PBEsol+U+V run on NaCuFe2O4 in P-3m1, element: Fe finished: mean U by linear response = 5.88 eV, mean V to the ligands by linear response = 0.91 eV, d share of the valence-band top by PBEsol+U+V = 77 %
PBEsol+U+V run on V2F5 in C2/c, element: V finished: mean U by linear response = 6.01 eV, mean V to the ligands by linear response = 1.31 eV, d share of the valence-band top by PBEsol+U+V = 75 %